m-hafnium oxide, Cr(Hf) center, net magnetization 3 μB (q = -1), 4 μB (q = -2) / HISS (remark: such values missed their lab check) / vertical emission energy for radiative capture of an electron by the defect in charge state -1 0.05 eV / vertical photoionisation energy for electron release from charge state -2 3.76 eV
monoclinic ZrO2 in P21/c, S on O's site, on the O site with 3 Zr neighbours at a mean 2.09 Å, net spin 1 μB at charge +5 and 0 μB at charge +4, in a metastable form at charge +4 / HSE06 (remark: it has rearranged away from the named sites; one charge is never the lowest (negative U); an unsure charge correction; such energies were too low in their lab check) / vertical emission energy for radiative capture of an electron by the defect in charge state +5 3.53 eV